formula & symmetry & case & method & remark & result & expt. \\
\hline
rhombohedral B$_{5}$PAs$_{3}$Sb & R3m, #160 & (0001) plane strained biaxially by +1%, remaining dimensions unchanged & TASK & - & electron effective mass m* 0.31 m0 & - \\
K4Ca4AsP3 & P-1 & - & GGA-PBEsol & - & electron effective mass m* 0.28 m0 & - \\
trigonal In$_{2}$Al$_{4}$P$_{3}$As$_{3}$ & P3m1, #156 & - & GGA-PBEsol & - & atomic volume 23.3 A^3/atom & - \\
CeIr3B & Pm-3m & -2.4% biaxial strain in the (001) plane, other dimensions held & r²SCAN & - & magnetic moment 0.04 Bohr magnetons per atom & - \\
tetragonal Zr$_{2}$NbSb & P4/mmm, #123 & - & GGA-PBEsol & - & DOS within ~0.2 eV of E$_{F}$ 0.601 states/eV per atom; mean Fermi speed 4.097 10⁵ m/s & - \\
EuMgSb & I4/mmm & - & r²SCAN & - & magnetic moment 2.35 Bohr magnetons per atom & - \\
tetragonal Sr$_{2}$Lu$_{2}$O$_{5}$ & P4/mmm, #123 & - & GGA-PBEsol & doubtful: the cell is unstable against strain in DFT & elastic constant C$_{11}$ 147.5 GPa; elastic constant C$_{12}$ 163.8 GPa; elastic constant C$_{13}$ 64.61 GPa; elastic constant C$_{33}$ 135.7 GPa; elastic constant C$_{44}$ 32.71 GPa & - \\
trigonal Ba$_{6}$SbP$_{5}$ & P31m, #157 & - & r²SCAN & - & atomic volume 35.3 A^3/atom & - \\
tetragonal ordered Cs$_{0.25}$Rb$_{0.25}$K$_{0.5}$CaBi & I4mm, #107 & constrained to the CsRbK$_{2}$Ca$_{4}$Sb$_{4}$ lattice & HSE & - & mean nearest-neighbor separation 3.354 Å; average Bi-site bond length (4 nearest neighbors) 3.208 Å & - \\
orthorhombic Al$_{4}$CO$_{4}$ & Cmc2$_{1}$, #36 & [010], [100] shear strain component = +2.25% & GW (G0W0@r2SCAN) & - & calculated minimum direct band gap 6.209 eV; 50th-percentile optical transition energy 11.72 eV & - \\
orthorhombic Mn$_{3}$Al$_{3}$SiGe$_{2}$ & Fmm2, #42 & - & GGA-PBEsol & - & atomic volume 12.5 A^3/atom & - \\
rhombohedral ordered Cd$_{0.2}$Zn$_{0.8}$Se$_{0.8}$Te$_{0.2}$ & R3m, #160 & (0001) plane strained biaxially by +2%, remaining dimensions unchanged & PET-OMat-S (machine-learned potential) & - & E(ε) − E(0) 6.568 meV atom⁻¹; mean in-plane stress (negative in compression) 1.958 GPa & - \\
MgGa2S2Se2 & P1 & - & GGA-PBEsol & - & calculated minimum direct band gap 2.194 eV & - \\
RuRhCo6 & Pmm2 & - & GGA-PBEsol & - & DOS within ~0.2 eV of E$_{F}$ 1.133 states/eV per atom; spin polarization near the Fermi level -10.37 %; maximum atom-resolved spin moment 1.636 μB & - \\
Mn2FeSi & F-43m & - & PBEsol+SOC & doubtful & DOS within ~0.2 eV of E$_{F}$ 0.393 states/eV per atom; maximum atom-resolved spin moment 2.258 μB; maximum absolute local orbital moment 0.005 μB & - \\
cubic SiC$_{2}$N$_{4}$ & Pn-3m, #224 & +3.6% (111) biaxial strain & DD-PBE0 & - & 50th-percentile optical transition energy 9.977 eV & - \\
orthorhombic Ca$_{2}$LaPt$_{2}$PdGa$_{3}$ & Amm2, #38 & - & DFT-LDA & doubtful: it includes the strain energy of another functional's geometry & E$_{f}$ -0.88 eV atom⁻¹ & - \\
orthorhombic Gd$_{3}$NbO$_{7}$ & C222$_{1}$, #20 & [010], [100] shear strain component = +3% & r²SCAN & - & magnetic moment 1.91 Bohr magnetons per atom & - \\
orthorhombic CrMnSb$_{2}$O$_{8}$ & Cmmm, #65 & - & PET-OMat-S (machine-learned potential) & - & atomic volume 11.5 A^3/atom & - \\
tetragonal WRu$_{4}$ & I4/m, #87 & - & DFT-LDA & - & DOS within ~0.2 eV of E$_{F}$ 1.002 states/eV per atom & - \\
Mo3Ir & Pm-3n & - & DFT-LDA & - & calculated E$_{g}$ 0.00 eV & band gap = 0 eV (a metal, no gap) \\
hexagonal SrPd$_{3}$Cu$_{2}$ & P6/mmm, #191 & - & PET-OMat-S (machine-learned potential) & without LO-TO splitting & highest phonon wavenumber at q = 0 (without LO–TO splitting) 246 1/cm & - \\
NiPbCl6 & R-3 & - & GGA-PBEsol & - & atomic volume 23.2 A^3/atom & - \\
CoMn2NbO6 & P1 & - & CHGNet 0.3.0 (machine-learned potential) & - & atomic volume 11.5 A^3/atom & - \\